compound & symmetry & theory & harmonic mean of the directional hole effective masses [m_e] \\
\hline
monoclinic PbSi5C6 & Cm & r2SCAN & 0.685 \\